When Hf4ZrS9Te (space group P3m1) (+1% biaxial strain in the (0001) plane) is calculated with r²SCAN+D3(BJ), the average DOS within approximately ±0.4 eV of the Fermi level is 0.186 states/eV per atom, the strain energy is 1.985 meV per atom and the avg. in-plane stress (+ = tension) is 1.532 GPa.
When Y5Ti3N8 (space group R-3m) (-1.6% uniaxial strain along [1-100]) is calculated with DFT-LDA, the average DOS within approximately ±0.4 eV of the Fermi level is 0.273 states/eV per atom.
We ran OFR2 on Fe11Si (space group Cmmm) (spins ferromagnetic) and found that its average DOS within approximately ±0.4 eV of the Fermi level is 0.811 states/eV per atom, its spin polarisation in the vicinity of the Fermi level is 11.05 % and its largest atomic spin magnetic moment is 2.377 Bohr magnetons.
When Co6NiTa2Sn2 (space group P3m1) is calculated with vdW-DF-C09, the average DOS within approximately ±0.4 eV of the Fermi level is 1.122 states/eV per atom.
We ran DFT-LDA on orthorhombic MgTi2O4 (space group Cmcm) (+3% biaxial strain parallel to (001)) and found that its average DOS within approximately ±0.4 eV of the Fermi level is 0.468 states/eV per atom.
We ran DFT (PBEsol) on B7N5P2 (space group R3m) (+1.5% biaxial strain in the (11-20) plane) and found that its average DOS within approximately ±0.4 eV of the Fermi level is 0.074 states/eV per atom, its strain energy is 7.042 meV per atom and its avg. in-plane stress (+ = tension) is 10.07 GPa.
When orthorhombic Cu3SbTe4 (space group Fmm2) (ordered I-4 structure) is calculated with DFT (PBEsol), the average DOS within approximately ±0.4 eV of the Fermi level is 0.401 states/eV per atom and the energy relative to the ordered I-42m structure is -0.001 meV per atom.
When tetragonal ScTiHf2Pd12 (space group I4/mmm) (-1.5% strain along [100], no Poisson relaxation) is calculated with WC, the average DOS within approximately ±0.4 eV of the Fermi level is 0.159 states/eV per atom.
We ran DFT (r2SCAN) on Pt6Cu8SnPb (space group P-1) (-0.5% biaxial strain in the (001) plane) and found that its average DOS within approximately ±0.4 eV of the Fermi level is 0.321 states/eV per atom, its strain energy is 0.516 meV per atom and its avg. in-plane stress (+ = tension) is -1.109 GPa.
When orthorhombic Ta4V2Ge5 (space group Ibam) is calculated with DFT (r2SCAN), the average DOS within approximately ±0.4 eV of the Fermi level is 0.543 states/eV per atom.
When trigonal VPt4S3Se7 (space group P3m1) is calculated with DFT (r2SCAN), the average DOS within approximately ±0.4 eV of the Fermi level is 0.239 states/eV per atom, the spin polarisation in the vicinity of the Fermi level is 58.52 % and the largest atomic spin magnetic moment is 1.590 Bohr magnetons.
We ran DFT (PBEsol) on orthorhombic Nb5Ir7 (space group Pmm2) (+2.4% [010] uniaxial strain) and found that its average DOS within approximately ±0.4 eV of the Fermi level is 0.817 states/eV per atom, its strain energy is 10.44 meV per atom and its uniaxial stress (tension positive) is 9.081 GPa.
When triclinic Pt2S2SeTe (space group P1) (46% unlike-species pairs, Cm ordering) is calculated with hybrid DFT (HSE06), the average DOS within approximately ±0.4 eV of the Fermi level is 0.174 states/eV per atom.
We ran DFT (r2SCAN) on tetragonal Lu2NO (space group P4/mmm) and found that its average DOS within approximately ±0.4 eV of the Fermi level is 0.212 states/eV per atom and its energy relative to the ordered R-3m structure is 32.22 meV per atom.
We ran optB88-vdW on orthorhombic La3Pd4Zn4 (space group Immm) and found that its average DOS within approximately ±0.4 eV of the Fermi level is 0.547 states/eV per atom.
When tetragonal La4BiS7 (space group P-4m2) (at p = 3 GPa) is calculated with r²SCAN+SOC, the average DOS within approximately ±0.4 eV of the Fermi level is 0.216 states/eV per atom.